DFT results

Q: What does HISS give for regular Al-O bonding site near the all-amorphous interface of Al2O3 on In3GaZn2O8 (0.0 Å into the amorphous Al2O3 from interface 1, total charge 0, reaction: among the atoms of Al-O + HF, a step that breaks Zn-O, Zn-O, O-H, O-Al and Al-O and forms Ga-O, Zn-O, Zn-O, Zn-O, O-H and Al-O) (remark: one path at one site in one model; may include a change elsewhere in the stack; not checked against measurements)?
A: The energy change from the isolated neutral site and gaseous HF to the initial state is 0.12 eV and the ΔEFS vs. neutral site + HF(g) is -0.08 eV.